Simulation summary

Within GGA-PBEsol, BeHg$_3$S$_4$ (space group I$\bar{4}$2m, No. 121) is found to have an elastic Debye temperature of 217.0 K. Ta$_2$GaB (space group R3m, No. 160) was studied in RPA@r2SCAN, where its energy of formation equals -0.50 eV per atom.